First-principles data

r2SCAN gives AlGaV3 [No. 12] a second-order elastic constant C46 of -18.0 GPa.
r2SCAN predicts that Ge2MoZr2 [No. 127] has a second-order elastic constant C11 of 252 GPa, a second-order elastic constant C12 of 156 GPa, a second-order elastic constant C13 of 99.4 GPa, a second-order elastic constant C33 of 251 GPa, a second-order elastic constant C44 of 122 GPa and a second-order elastic constant C66 of 101 GPa.
r2SCAN gives PtSiTa [No. 62] a second-order elastic constant C11 of 338 GPa, a second-order elastic constant C12 of 198 GPa, a second-order elastic constant C13 of 160 GPa, a second-order elastic constant C22 of 327 GPa, a second-order elastic constant C23 of 203 GPa and a second-order elastic constant C33 of 372 GPa.
r2SCAN predicts that double perovskite Ba2O6SbY has a second-order elastic constant C11 of 281 GPa, a second-order elastic constant C12 of 74.9 GPa and a second-order elastic constant C44 of 76.6 GPa.
r2SCAN gives Al2MnPd8 [No. 12] a second-order elastic constant C44 of 60.9 GPa, a second-order elastic constant C55 of 28.6 GPa, a second-order elastic constant C66 of 75.5 GPa, a second-order elastic constant C15 of -18.8 GPa, a second-order elastic constant C25 of 15.4 GPa and a second-order elastic constant C35 of 8.6 GPa.
r2SCAN+rVV10 predicts that CHKN4O [P21/c] has a second-order elastic constant C11 of 24.0 GPa, a second-order elastic constant C12 of 8.3 GPa, a second-order elastic constant C13 of 26.8 GPa, a second-order elastic constant C22 of 39.3 GPa, a second-order elastic constant C23 of 11.8 GPa and a second-order elastic constant C33 of 44.0 GPa.
r2SCAN+rVV10 predicts that S3Sb4Se3 [No. 26] has a second-order elastic constant C44 of 15.8 GPa, a second-order elastic constant C55 of 7.7 GPa and a second-order elastic constant C66 of 31.8 GPa.
r2SCAN gives Au4Ba5Sr [No. 12] a second-order elastic constant C46 of -1.5 GPa.
r2SCAN+rVV10 gives C6H4N2S2 [P21/c] a second-order elastic constant C46 of 2.6 GPa.
r2SCAN predicts that B3Li6O9Y [No. 14] has a second-order elastic constant C46 of 8.3 GPa.
r2SCAN predicts that O4PbPt2 [No. 2] has a second-order elastic constant C44 of 58.4 GPa, a second-order elastic constant C55 of 53.9 GPa, a second-order elastic constant C66 of 58.6 GPa, a second-order elastic constant C14 of 15.7 GPa, a second-order elastic constant C15 of -9.0 GPa and a second-order elastic constant C16 of 13.6 GPa.
r2SCAN+rVV10 gives AlBiS [No. 12] a second-order elastic constant C44 of 2.1 GPa, a second-order elastic constant C55 of 8.7 GPa, a second-order elastic constant C66 of 8.5 GPa, a second-order elastic constant C15 of -8.0 GPa, a second-order elastic constant C25 of 0.7 GPa and a second-order elastic constant C35 of 3.4 GPa.
r2SCAN predicts that AuSc2Si2 [No. 12] has a second-order elastic constant C11 of 202 GPa, a second-order elastic constant C12 of 91.8 GPa, a second-order elastic constant C13 of 71.2 GPa, a second-order elastic constant C22 of 202 GPa, a second-order elastic constant C23 of 74.8 GPa and a second-order elastic constant C33 of 193 GPa.
r2SCAN+rVV10 predicts that Cl8K3Pb2 [No. 2] has a second-order elastic constant C11 of 24.3 GPa, a second-order elastic constant C12 of 6.8 GPa, a second-order elastic constant C13 of 5.7 GPa, a second-order elastic constant C22 of 20.4 GPa, a second-order elastic constant C23 of 4.6 GPa and a second-order elastic constant C33 of 8.5 GPa.
r2SCAN+rVV10 predicts that C12H26Cl2N2O4Pd [P-1] has a second-order elastic constant C44 of 9.4 GPa, a second-order elastic constant C55 of 12.5 GPa, a second-order elastic constant C66 of 9.2 GPa, a second-order elastic constant C14 of 3.4 GPa, a second-order elastic constant C15 of -3.3 GPa and a second-order elastic constant C16 of -0.4 GPa.
r2SCAN predicts that B2O6SrTe [No. 148] has a second-order elastic constant C15 of -12.4 GPa.